DFT results

crystal & system & method & remark & O K-edge onset (σ = 0.25 Mb, 1 eV broadening, calibrated to expt. ZnO peak, avg. of 16 sites) [eV] & 16-site minimum of the O K-shell photoabsorption threshold Eth (0.25 Mb crossing, 1 eV smearing, calibrated to the experimental ZnO peak position) [eV] & O K-edge XAS leading-edge position at a cross section of 0.25 Mb, maximum over 16 absorbing sites, with 1 eV broadening and energies calibrated to the measured ZnO peak [eV] & spread (1 s.d.) of the X-ray absorption onset at the oxygen K edge among 16 sites [eV] & E_centroid (O K-edge XAS, 528–548 eV, 1 eV broadening, calibrated to expt. ZnO peak, avg. of 16 sites) [eV] & lowest of 16 site-resolved oxygen K-edge absorption centroids (taken from 528 to 548 eV, spectra broadened by 1 eV and calibrated to the experimental ZnO peak) [eV] \\
\hline
non-crystalline InGaZnO4 formed by cooling at 3 kelvin per picosecond & O atom (of those within 4 Å) whose 1s level changes most at an O vacancy (charge +2) & r²SCAN with a full core hole & such values missed their lab check; a learned potential made the glass; some sites aren't minima in HSE06; some sites include a lasting rearrangement of the glass & 531.85 & 530.76 & 532.54 & 0.56 & 538.45 & 537.81 \\